Simulation summary

According to ωB97X-D3(BJ), gaseous CBr3I (name: tribromoiodomethane) has a Hirshfeld charge on C of -0.06 e, a q_Hirshfeld per Br atom of 0.01 e and a Hirshfeld charge on I of 0.04 e. According to ωB97M-V/C-PCM//B3LYP-D4, Si–O bond cleavage in Si(OH)3-OSi(OH)3 (a cluster model of SiO2) by HF2⁻ in aqueous solution (associative alternative to the lowest reaction path identified, at 1 M etchant with 6 more explicit waters) (remark: this method missed its lab check) has a Gibbs free energy barrier at 25 °C (largest rise from the reactants or any preceding minimum) of 42.5 kJ mol⁻¹. According to r2SCAN+rVV10//rev-vdW-DF2, the reaction CH2C(O)CHC(CH2)O* → CH2C(O)CHC(CH)O* + H* on Mo(111) (remark: not checked against measurements) has a reaction energy relative to isolated adsorbed species, without coadsorbate interactions of 0.00 eV. At the r2SCAN+rVV10 level, MeSH adsorbed on amorphous SiO2 with 4.1 F per nm² (associative (non-dissociative) adsorption at 0.69 nm⁻²) (remark: one small patch, and a learned potential made the glass; the surface is metastable, as it has a lower form) shows a slab deformation energy of 0.02 eV, an energy cost of distorting the adsorbate from its free geometry to its adsorbed geometry of 0.00 eV, an adsorbate-surface interaction energy E_int at the adsorbed geometry of -0.39 eV, a nonlocal dispersion contribution to the adsorption energy of -0.22 eV, a change in zero-point vibrational energy on adsorption of 0.03 eV and a maximum adsorbate vibrational wavenumber (harmonic approximation) of 3142 cm-1. At the r2SCAN-D4//ωB97X-D3(BJ) level, the electron-induced heterolysis Mo(CO)2(NO) → Mo(CO)2⁺ + NO⁻ in the gas phase (remark: not checked against measurements) shows a thermochemical threshold E_th(0 K) of 10.20 eV. At the vdW-DF2 level, adsorbed Br2 on bare Cu(111) (coverage 1.14 per nm², reacted: split into 2 × Br (on Cu), 1 Br-Br bond opened) shows a shortest Br(adsorbate)-Cu(surface) bond length of 2.62 Å. According to HISS, a zinc monovacancy in wurtzite ZnO (net spin moment: 2 μB for charge 0, 1 μB for charge -1) (remark: such values missed their lab check) has a classical (Franck-Condon) emission energy for radiative electron capture at charge 0 of 1.11 eV, a vertical excitation energy from the defect level to the CBM, initial charge state -1 of 3.10 eV, a vertical emission energy for radiative hole capture at charge state -1 of 0.36 eV and a vertical valence-band-to-defect transition energy, initial charge 0 of 2.35 eV. According to GGA-PBEsol, the band of the bend of H bonded to two Si (one mode per cell) at the reacting site after the step SiH3* → SiH* + H2(g) (at two bonded surface atoms (Si-SiH3 and Si-H)) on otherwise hydrogen-covered silicon (110) face (A_cell = 1.3 nm²) (remark: the product may have lower forms) has a harmonic frequency ω of 682 cm-1. According to r2SCAN with HSE06 band edges, cadmium substituting for gallium in Ga1 In1 O4 Zn1 (space group R3m, rhombohedral) (growth conditions chosen to minimise the dopant's formation energy, chemical potentials of -1.54 eV (Cd) and -3.76 eV (Ga) referenced to the elements) (remark: not converged with the cell's size; not checked against measurements) has a charge-state +1 formation energy (E_F at the VB maximum) of 2.78 eV, a charge-state -1 formation energy (E_F at the VB maximum) of 3.00 eV and a defect formation energy E^f for a mid-gap Fermi level of 1.48 eV. At the r2SCAN+rVV10 level, HfI4 adsorbed on Ru(0001), with a full layer of H in fcc hollows (coverage 0.99 per nm², intact) shows a shortest non-bonded adsorbate I to surface Ru distance of 4.07 Å and a largest change in Hf-I bond length on adsorption of 0.005 Å. According to GGA-PBEsol, TiO2 in its rutile form (epitaxial (101) film, 0% in-plane biaxial strain, I212121 symmetry) (remark: not checked against measurements; its symmetry isn't settled) has an elastic strain energy relative to the stress-free state of 0.0 meV per formula unit and a mean biaxial stress (negative if compressive) of 0.0 GPa. According to ωB97X-D3(BJ), gaseous Pt(PF3)⁻ (doublet, anion of: (trifluorophosphine)platinum) has a zero-point energy correction of 0.261 eV, a lowest harmonic frequency of 150 cm-1 and a largest harmonic wavenumber of 844 cm-1. At the PBEsol on r2SCAN+rVV10 geometries level, a t-HfO2 (100) slab in vacuum (P42/nmc, 12 cation layers) (orientation given in the axes of a 3.6 × 3.6 × 5.2 Å cell, both faces clean) (remark: not checked against measurements; it may have no barrier to the lower form; only metastable) shows a surface energy σ (mean of both faces) of 1.46 J m-2, an E − E(bulk monoclinic P21/c) of 414.6 meV per cation and a magnitude of the vacuum-level offset between the two faces of 0.91 eV. At the CCSD(T)//ωB97X-D3(BJ) level, gaseous Ni(PMe3) (name: (trimethylphosphine)nickel) (remark: not checked against measurements; a large triples correction; a ground state's spin is unsure) shows a vertical IP of 6.01 eV, an IP_ad of 5.92 eV and an AEA to a weakly bound anionic complex of fragments of -0.28 eV. According to r2SCAN+rVV10//rev-vdW-DF2, gaseous Ir4F20 in the saturated vapor over solid Ir4F20 (molecular crystal, SG P21/c, 2 f.u./primitive cell, hypothetical packing modeled on the Rh analog) (remark: the same calculation in rev-vdW-DF2 missed its lab check on differences between like compounds; melting and decomposition are ignored; the crystal's vibrations may need more k-points) has a mole fraction in the saturated vapor at a total pressure of 1 Torr of 1. According to harmonic transition-state theory on r2SCAN+rVV10//rev-vdW-DF2, the reaction CH3N* → CH3* + N* on Si-terminated TaSi2(10-12) (remark: the same calculation in rev-vdW-DF2 missed its lab check on barriers; the surface itself rearranges) has a log10(k_f/s⁻¹) at 200 °C of -6.0, a log10(k_f/s⁻¹) at 300 °C of -2.5, a log10(k_f/s⁻¹) at 400 °C of 0.0 and a log₁₀(k_−1/s⁻¹), reverse step, per site with θ = 1 for each reacting adsorbate, T = 300 °C of -6.9.